DFT results

formula; symmetry; system; functional; remark; result
fcc Rh symmetric tilt GB (Σ = 25, GB plane (430), tilt axis [001]); -; -; RPBE; the same calculation in r2SCAN missed its lab check; grain boundary energy 1.274 J/m²
α-cristobalite SiO2(101) with 4.9 Cl per nm²; -; etch step (*O)3SiCl + HF(g) + H2O(g) → (*O)3SiF + HCl(g) + H2O(g) (HF replacing Cl, with H2O as the proton's relay), 1.63 nm² cell; HSE06-D3(BJ)//r²SCAN+rVV10 with a CCSD(T) cluster correction; not checked against measurements; "co-adsorption energy of both molecules before reaction (negative if bound) -0.64 eV; reaction energy (from the separated reactants to the separated products) -0.53 eV; reaction energy (from the separated reactants to the adsorbed products, before desorption) -1.01 eV; desorption energy of both gaseous products 0.48 eV"
low-density amorphous InGaZnO4 (4.75 g/cm³); -; In atom (bonded to 5 O at 2.05 to 2.37 Å), pristine, quenched model 2; r²SCAN; "such values missed their lab check, which had only other elements; a learned potential made the glass"; "quadrupole coupling C_Q of ¹¹⁵In 137 MHz; field-gradient asymmetry η 0.43"
the first intermediate in the aqueous cleavage of the Si-Si bond of Si(OH)3-SiH2OH (a cluster model of silicon) by water; -; "3 further explicit waters, in pure water, associative path; at this point: adduct"; B3LYP-D4/C-PCM; -; Si-Si distance (bond to the leaving group) 2.363 Å
scandium-doped AlN, hexagonal BN-like polymorph with planarity enforced, 27.1% cation-site doping; -; σ = 0, single SQS configuration, Al35Sc13N48; r²SCAN+rVV10; -; "lattice constant a 3.404 Å; lattice constant c 4.253 Å"
Pca2₁ HfO2 with 6.25% Cd on cation sites, compensated by vacancies on 3.12% of O sites; -; 0 GPa, Hf30Cd2O62 quasirandom supercell, single configuration, single domain, 1-axis on the long axis, 3-axis on the polarization vector as defined from cubic fluorite; HSE06; not checked against measurements; "elastic constant C11 350 GPa; elastic constant C22 381 GPa; elastic constant C33 388 GPa; elastic constant C23 129 GPa; elastic constant C13 109 GPa; elastic constant C12 136 GPa"
clean Cu(111); -; "reaction RuO4 → RuO3* + O* at a full inhibitor layer of pivalic acid (bound by tBuCOOH → C5H9O2* + ½ H2; 3.4 per nm²), less one molecule per cell,, 10 Pa gas pressure, 1.48 nm² cell"; transition-state theory on rev-vdW-DF2//r²SCAN+rVV10; "not checked against measurements; the inhibitors move aside, over an unknown barrier; with estimated vibrations"; "Arrhenius activation energy of the reaction from the adsorbed state (250 °C) 0.92 eV; log10 of the rate constant of the reaction from the adsorbed state in s⁻¹ (250 °C) 4.3; log10 of the reverse rate constant in s⁻¹ (250 °C) 10.9; log10 of the forward rate per site in s⁻¹, ignoring the reverse reaction (250 °C) 4.0"
amorphous In-Ga-Zn-O (In:Ga:Zn = 4:2:3); -; "H atom (neighbours In at 1.77 Å (which has 5 O), In at 2.18 Å (4 O); nearest O at 2.38 and 2.45 Å) at interstitial H (charge -1; as H on metal; nearest metals In at 1.8 Å, In at 2.2 Å, Zn at 2.4 Å, In at 2.5 Å and In at 3.1 Å)"; HSE06 on r²SCAN geometries; "such values missed their lab check, which had only other elements; a learned potential made the glass; usually not the lowest form at this charge"; "quadrupole coupling C_Q of ²H 0.047 MHz; field-gradient asymmetry η 0.41"
CH3CH2C* dissociation to CH3CHC* and H* on the Mo/N termination of β-Mo2N(001); -; -; rev-vdW-DF2; this method missed its lab check; activation barrier from the adsorbed reactant 0.34 eV
Si-terminated CoSi2(111): SiCl2OC(CH3)(CHC(CH3)(O))* -> SiClOC(CH3)(CHC(CH3)(O))* + Cl*; -; -; optB88-vdW//rev-vdW-DF2; "the same calculation in rev-vdW-DF2 missed its lab check; the top lies below the separated reactants or products"; activation barrier from the adsorbed reactant 0.06 eV
rutile GeO2; P42/mnm; vacancy on Ge's site, charge -4, no free-carrier scattering, 1e20 defects/cm³, averaged over directions; PBEsol (partly with r²SCAN force constants) + T-matrix and Boltzmann transport; "the same calculation in r2SCAN missed its lab check on dopants that give free carriers; the defect's scattering is probably a little low; the change in the bonds probably reaches beyond the atoms calculated; a lower structure may have been missed; this charge state may not be the stable one"; "lattice thermal conductivity at 300 K (free paths limited by boundaries to 20 nm) 10.2 W/(m K); lattice thermal conductivity at 300 K (free paths limited by boundaries to 100 nm) 15.9 W/(m K); lattice thermal conductivity at 300 K (free paths limited by boundaries to 1000 nm) 23.0 W/(m K)"
zincblende InP; #216; Re substitutional on In (Re_In), neutral defects at 1e20 cm⁻³; r²SCAN + T-matrix and Boltzmann transport; this method missed its lab check; "mean phonon-defect scattering rate from the force-constant change alone (0.5 THz) 0.0095 ns⁻¹; mean phonon-defect scattering rate from the force-constant change alone (1 THz) 0.35 ns⁻¹; mean phonon-defect scattering rate from the force-constant change alone (1.5 THz) 8.9 ns⁻¹; mean phonon-defect scattering rate from the force-constant change alone (2 THz) 40 ns⁻¹; mean phonon-defect scattering rate from the force-constant change alone (3 THz) 72 ns⁻¹"
clean Co(0001); -; (cyclopentadienyl)trimethoxohafnium adsorbed, A = 0.84 nm² per cell; RPBE//r²SCAN+rVV10; "not checked against measurements; crowded by its periodic images"; molecular adsorption energy (negative if bound) 0.82 eV
gas-phase dissociative electron attachment e⁻ + SiF3(OEt) → SiF2(OEt)⁻ + F; -; -; ωB97M-V//ωB97X-D3(BJ); not checked against measurements; thermochemical threshold energy at 0 K 4.88 eV
diffusion of the Si self-interstitial in bulk C54 TiSi2; -; -; rev-vdW-DF2; the same calculation in r2SCAN missed its lab check; migration barrier 0.08 eV
a-Si3N4 with 4.3 NH2/nm² and 4.3 NH/nm²; -; "reaction [C2H2N3]* + Ru(tmm)(CO)3 → [C2H2N3]Ru(tmm)(CO)2* + CO (Ru(tmm)(CO)3 = tricarbonyl(trimethylenemethane)ruthenium) at a full inhibitor layer of 1,2,4-triazole (bound by triazole + NH2* → C2H2N3* + NH3; 3.4 per nm²), less one molecule per cell,, 10 Pa gas pressure, 1.16 nm² cell"; transition-state theory on optB88-vdW//r²SCAN+rVV10; "not checked against measurements; from a constrained structure, not a true saddle; its edge-sharing tetrahedra may be unusually reactive; one patch of a glass that a learned potential made; the separated products may be too high; the slab has a lower form; with estimated vibrations"; "log10 of the net rate per site in s⁻¹, ignoring competing reactions (150 °C) -2.2; log10 of the net rate per site in s⁻¹, ignoring competing reactions (250 °C) -1.9; log10 of the net rate per site in s⁻¹, ignoring competing reactions (350 °C) -1.6"
Au cluster with 3 atoms on Ta(110); -; most stable three-dimensional or standing geometry; r²SCAN+rVV10; -; "shortest Au-Au distance within the cluster 2.64 Å; shortest distance to a surface Ta atom 2.68 Å; net Bader charge on the cluster -1.61 e; net Hirshfeld spin moment on the cluster 0.0 μB; adhesion energy against the free cluster frozen in this shape (positive if bound) 8.46 eV"
NH3* → NH2* + H* on ethylbenzene-precovered Mo(110) (1.7 molecules/nm²); -; 1.75 nm² cell, PhEt: ethylbenzene; optB88-vdW//rev-vdW-DF2; "the same calculation in rev-vdW-DF2 missed its lab check on clean surfaces' barriers; the search may have missed a lower arrangement of the layer; any barrier to entering the layer is left out"; energy of the transition state relative to the gas-phase reactant -0.12 eV
the gas-phase reaction Al(iPr-amd)(C2H5)2 → Al(iPr-amd) + CH3CH2CH2CH3; -; iPr-amd: N,N'-diisopropylacetamidinate; ωB97M(2)//PBE0-D3(BJ); not checked against measurements; reaction enthalpy at 298 K 151.8 kJ/mol
rutile TiO2 with 2 Ti replaced by Al and 1 oxygen vacancy in a supercell of 8 formula units; -; lowest arrangement found, (100) film at 0% biaxial strain, space group Cm, the ideal rutile cell's axes; r²SCAN+rVV10; "this method missed its lab check; r2SCAN+rVV10 missed a lab check of how strain shifts anatase's soft mode; undoped rutile TiO2 comes out much too soft"; "soft-mode frequency along a 275 cm-1; soft-mode frequency along b 275 cm-1; soft-mode frequency along c 131 cm-1; soft-mode share of the ionic permittivity along a 0.15; soft-mode share of the ionic permittivity along b 0.15; soft-mode share of the ionic permittivity along c 0.22"
hydrogen atom adsorbed on an amorphous HfO2 film surface with 6.7 × 10¹⁴ OH/cm²; -; θ = 0.84 nm⁻²; ωB97M-V//r²SCAN+rVV10; "not checked against measurements; one small patch, and a learned potential made the glass"; "adsorption energy (negative if bound) -0.45 eV; adsorption energy (against half a free H2 molecule) 1.90 eV"
AlH(CH3)Cl on Al/Rh-terminated RhAl(110); -; -; RPBE//rev-vdW-DF2; the same calculation in rev-vdW-DF2 missed its lab check on binding energies; "harmonic free energy of adsorption at 10 Pa (200 °C) -0.57 eV; harmonic free energy of adsorption at 10 Pa (300 °C) -0.30 eV; harmonic free energy of adsorption at 10 Pa (400 °C) -0.05 eV"
amorphous In-Ga-Zn-O (In:Ga:Zn = 1:3:2); -; "In atom (bonded to 5 O; 3.72 Å from the defect) at an O vacancy holding one H (charge -1; as H on metal; the missing O was bonded to 2 In, 1 Ga and 1 Zn; nearest metals Ga at 1.8 Å, In at 1.9 Å, Zn at 2.6 Å, In at 3.0 Å and Ga at 3.6 Å)"; r²SCAN; "not checked against measurements; a learned potential made the glass; it may ionize in a larger cell; metals trap two of the electrons, and in HSE06 such forms are almost never as stable as charge +1; without the cell's charged background, about 0.2 eV higher per unit of positive charge; with the core hole its sign may differ"; "initial-state In 1s binding-energy shift (relative to its element's mean in the defect-free film) 0.29 eV; initial-state In 1s binding-energy shift (relative to the same atom without the defect) 0.21 eV"
amorphous Al2O3 with 7.2 OH groups/nm²; -; "surface Al atom (bonded to 5 O, and to O of the adsorbate; 1.9 Å below the adsorbate-free surface's top heavy atom) beside intact adsorbed SiMe3(OMe), θ = 0.90 nm⁻²"; r²SCAN+rVV10; "one small patch, and a learned potential made the glass; the surface is metastable, as it has a lower form"; "shortest bond length Al-O 1.83 Å; longest bond length Al-O 2.15 Å; bond length Al-O (to the adsorbate) 1.98 Å"